First-principles data

crystal & space group & system & theory & calculated min. direct gap [eV] \\
\hline
CsTlClBr(110) surface & #99 & 10.3 Å film & HSE06@PBE & 3.964 \\